{"compound": "monoclinic VNbO5", "space_group": "Cc, no. 9", "method": "DFT-r2SCAN", "V/N [Å3/atom]": 14}
{"compound": "SrCaTi2O6", "space_group": "Cmcm", "method": "DFT-HSE06", "V/N [Å3/atom]": 11}